Calculated properties

At the r²SCAN+rVV10 level, aluminum oxide chloride in Pmmn, orthorhombic (+2% uniaxial strain along [100], other dimensions held) shows a computed VBM–CBM gap of 6.50 eV.